Computed values

CuPt<sub>6</sub>Mn (Fm-3m) was studied in r²SCAN + spin-orbit coupling, where its MAE density equals -1.48 MJ/m³ and its magnetocrystalline anisotropy energy equals -1.1 meV per magnetic atom.
MgZn4Te5 (P3m1) was studied in HSE06 + spin-orbit coupling, where its intrinsic thermopower at 900 K equals -769 uV/K.
beta-copper pyrovanadate was studied in r²SCAN, where its r.m.s. amplitude of vibration of oxygen parallel to the a axis at 298 K equals 0.138 Å, its rms vibrational amplitude of O in the b direction at 298 K equals 0.105 Å and its √⟨u_c²⟩ of O at 298 K equals 0.106 Å.
Within r²SCAN, MgAuSe<sub>2</sub>O<sub>6</sub> (C2/m) is found to have an absolute value of eQV_zz/h at the gold nucleus of 298 MHz and a highest Au NQR frequency of 150 MHz.
The (201) surface of Ni<sub>3</sub>Zn<sub>2</sub>O<sub>8</sub> (C2/m) (outermost layer a half-occupied layer of Ni, subsurface 2 O) was studied in r²SCAN+U, where its Δz of surface Ni (positive away from the slab center) equals -0.25 Å.
BiMn<sub>2</sub>O<sub>6</sub>P (Pnma) (300 K) was studied in r²SCAN+U, where its κ<sub>L</sub> along a equals 1.4 W m-1 K-1, its lattice contribution to the b-axis thermal conductivity equals 2.9 W m-1 K-1 and its c-axis phonon thermal conductivity k<sub>ph</sub> equals 1.6 W m-1 K-1.
Within r²SCAN + spin-orbit coupling, CoMnTe (Cmcm) is found to have a local orbital moment on Mn for spin quantisation along the a axis of 0.030 μ_B, a local orbital moment on Te for spin quantisation along the a axis of 0.030 μ_B, an orbital moment μ<sub>L</sub> of Co for b-axis magnetisation of 0.039 μ_B, an orbital moment μ<sub>L</sub> of Mn for b-axis magnetisation of 0.025 μ_B and an orbital moment μ<sub>L</sub> of Te for b-axis magnetisation of 0.033 μ_B.
FeFr<sub>2</sub>F<sub>6</sub> (I4/mmm) was studied in r²SCAN + spin-orbit coupling, where its m<sub>orb</sub>(Fe) for M ∥ c equals 0.020 μ_B.
Pt<sub>3</sub>Y<sub>7</sub> (P6<sub>3</sub>mc) was studied in r²SCAN, where its principal component of the electric field gradient at the platinum site equals 30.9 ×10²¹ V/m² and its (V<sub>xx</sub> − V<sub>yy</sub>)/V<sub>zz</sub> at the Pt site equals 0.24.
Within DD-RSH-CAM, Sb on Ga's site in GaAlSb2 (I-42d) is found to have a (2+/+) CTL above the VBM of 0.44 eV, a (+/0) CTL below the CBM of 0.66 eV, a (0/-) CTL above the VBM of 1.38 eV and a (0/-) CTL below the CBM of 0.09 eV.
Within r²SCAN with HSE06 band edges, a Ti-on-Nb substitution (Ti<sub>Nb</sub>) in NbInSr<sub>2</sub>O<sub>6</sub> (P2<sub>1</sub>/c) (at the defect's most favorable μ limit) (remark: further charges may be stable) is found to have a defect formation energy with E<sub>F</sub> halfway between the VBM and CBM of 0.02 eV.
Within r²SCAN+D3, hcp Tb (P63/mmc) is found to have a lattice parameter a of 3.607 Å and a lattice parameter c of 5.678 Å. Measurements on it find a = 3.6, c = 5.697 Å (hcp, 297 K, X-ray diffraction).
A native vanadium interstitial in VBa<sub>2</sub>N<sub>3</sub> (Cmce) (at the defect's most favorable μ limit) was studied in r²SCAN with HSE06 band edges (remark: further charges may be stable), where its defect formation energy with E<sub>F</sub> halfway between the VBM and CBM equals 2.21 eV.
Within r²SCAN, an oxygen divacancy (Va<sub>O</sub>–Va<sub>O</sub>) in rhombohedral perovskite LAO is found to have a (4+/2+) CTL above the VBM of 2.61 eV, a (2+/+) CTL above the VBM of 2.83 eV and a (+/0) CTL above the VBM of 3.19 eV.
Within r²SCAN + spin-orbit coupling, ZnAuMn (P-62m) is found to have a local orbital moment on Mn for spin quantisation along the a axis of -0.012 μ_B.
Within r²SCAN+rVV10, ZnTe (110) [F-43m] grown on LaYO<sub>3</sub> (001) [Pnma] is found to have an interface dipole Δ of 1.16 eV.
C<sub>6</sub>H<sub>4</sub>N<sub>10</sub>S<sub>2</sub>Zn (C2/c) was studied in r²SCAN + spin-orbit coupling (remark: The undoped crystal's own electrons and holes change the coefficient by 10 μV/K or more up to 10¹⁸ per cm³ at 900 K, and the second set's often at heavier doping and lower temperature too. Those values hang on the gap, and on giving electrons and holes the same relaxation time. r2SCAN usually makes a gap too narrow. HSE06 gives these bands a gap of 2.39 eV; The holes are so heavy that they may hop rather than move in bands, which the calculation assumes), where its intrinsic thermopower at 900 K equals -160 uV/K.
VIn<sub>2</sub>ScO<sub>6</sub> (R3) was studied in r²SCAN + spin-orbit coupling, where its orbital magnetic moment of vanadium with spins along [0.11 1 0] equals -0.035 μ_B.
Within r²SCAN, Ga<sub>2</sub>CrNb<sub>3</sub>C<sub>2</sub> (P3m1) is found to have a Curie point of 224 K, a mean-field transition temperature T<sub>MF</sub> of 589 K, a Weiss temperature of 589 K, a magnon stiffness constant D of 78 meV Å² and an A<sub>ex</sub> of 0.63 pJ/m.
Fe(C<sub>4</sub>H<sub>4</sub>N<sub>8</sub>)(SCN)<sub>2</sub>·2H<sub>2</sub>O (P-1) was studied in r²SCAN + spin-orbit coupling (remark: The undoped crystal's own electrons and holes change the coefficient by 10 μV/K or more up to 10¹⁹ per cm³ at 600 K and up to 10²⁰ at 900 K, and the second set's often at heavier doping and lower temperature too. Those values hang on the gap, and on giving electrons and holes the same relaxation time. r2SCAN usually makes a gap too narrow; The holes are so heavy that they may hop rather than move in bands, which the calculation assumes), where its undoped Seebeck coefficient along the third-best conducting direction at 300 K equals -754 uV/K.
Free holes in tetradymite-type Sb<sub>2</sub>Te<sub>2</sub>Se was studied in r²SCAN + spin-orbit coupling (remark: The undoped crystal's own electrons and holes change the coefficient by 10 μV/K or more up to 10¹⁸ per cm³ at 300 K, up to 10¹⁹ at 600 K and up to 10²⁰ at 900 K, and the second set's often at heavier doping and lower temperature too. Those values hang on the gap, and on giving electrons and holes the same relaxation time. r2SCAN usually makes a gap too narrow. HSE06 gives these bands a gap of 0.03 eV), where its thermopower at 600 K for a doping level of 1e+18 cm⁻³ equals 68 uV/K.
Co<sub>2</sub>Sr<sub>3</sub>O<sub>4</sub>Cl<sub>2</sub> (I4/mmm) was studied in r²SCAN+U (remark: without LO-TO splitting), where its highest-frequency Γ mode without LO–TO splitting equals 509 cm⁻¹.
Within r²SCAN, Zn<sub>4</sub>AuPdLa<sub>2</sub> (Amm2) is found to have a principal component of the electric field gradient at the gold site of 33.5 ×10²¹ V/m² and a (V<sub>xx</sub> − V<sub>yy</sub>)/V<sub>zz</sub> at the Au site of 0.26.
Within r²SCAN + spin-orbit coupling, free holes in Pt<sub>2</sub>Ge<sub>3</sub> (Pnma) (remark: The undoped crystal's own electrons and holes change the coefficient by 10 μV/K or more up to 10²¹ per cm³ at 300 K, up to 10²¹ at 600 K and up to 10²¹ at 900 K, and the second set's often at heavier doping and lower temperature too. Those values, of which some even have their sign reversed, hang on the overlap, and on giving electrons and holes the same relaxation time) is found to have a thermopower at 600 K for a doping level of 1e+20 cm⁻³ of -4 uV/K.